formula; symmetry; case; functional; remark; result; experimental value
K2NaSbO4; I-4; V_K^{×} (site 2 of 2), 32-atom host supercell, chemical potentials taken from the elemental phases; r²SCAN; -; ΔE_f 4.67 eV; -
U2CrN3; Immm; S_N (next to 2 Cr), with 6.67% sulfur; r2SCAN+SOC; doubtful: the cells may be in different spin or electronic states, so their differences needn't come from the stated change; "D(E) averaged from about 0.4 eV below to about 0.4 eV above E_F 0.856 states/eV per atom; total spin magnetic moment of the cell 17.67 μ_B; maximum local spin moment 2.104 μ_B; magnitude of the largest atomic orbital magnetic moment 1.013 μ_B"; -
chalcopyrite ZnSnP2; I-42d; -; DD-RSH-CAM; -; "calculated widest gap in the density of states around E_F 1.596 eV; calculated E_LUMO − E_HOMO 1.596 eV"; band gap 1.45 eV (298 K)
In3Se4; R-3m; Mg_In (3-fold site), 1 of 12 replaced; rVV10; -; substitution energy -1.19 eV; -
LaCo2Ga5; Immm; -; PBEsol; -; Θ_D (elastic) 328.8 K; -
Cd2Zn2SSe3; P3m1; H_i^{×}, 32-site supercell; r²SCAN; -; "calculated widest gap in the density of states around E_F 1.382 eV; calculated E_LUMO − E_HOMO 0.000 eV"; -
Ti2WRu; P4/mmm; -; HSE06; -; calculated E_gap 0.00 eV; -
In3GaSe3S; -; nanosheet; HISS; doubtful; VBM depth below vacuum 6.67 eV; -
YPt2Pd3; R-3m; (0001) facet, 21.1 Å thick film; HSE06; -; calculated E_gap 0.00 eV; -
YPd5Sn; P4/mmm; -; PET-OMAD-S (machine-learned potential); -; formation energy from the elements -0.69 eV atom⁻¹; -
Pd6AuCu2Sn3; Pmmm; Cu_Sn^{×} (next to 2 Au, 2 Cu and 8 Pd), 24-site supercell; r2SCAN+D3(BJ)-ATM; -; D(E) averaged from about 0.4 eV below to about 0.4 eV above E_F 0.326 states/eV per atom; -
V2AgO6; P-1; (100) facet, 6.9 Å thick film; PBEsol; doubtful; maximum local spin moment 0.208 μ_B; -
Zr3S2TeSe3; P1; -; SOGGA11; doubtful; electron effective mass m* 0.53 m0; -
CrFe5Al4; P4/mmm; (110) facet, 8.0 Å thick film; PBEsol; doubtful; vacuum work function 4.75 eV; -
Sr2CaMg3; P4/mmm; -; MACE-MPA-0 (machine-learned potential); -; K_0 21 GPa; -
Cr5Ir; P4/mmm; (110) facet, 8.0 Å thick film; r²SCAN; doubtful: it includes the strain energy of another functional's geometry; surface energy γ 2.67 J/m2; -